DFT results

r²SCAN+SOC run on SnSiC4N8 [No. 215] (remark: doubtful: it includes the strain energy of another functional's geometry) finished: energy of mixing from SiC2N4 and SnC2N4 in the Pn-3m structure = -0.570 meV/atom